CaCu2SiS4 in I-42m, +0.8% uniaxial strain along [100]; HSE; calculated direct band gap 3.285 eV; strain energy per atom 0.187 meV per atom; uniaxial stress σ (positive in tension) 0.380 GPa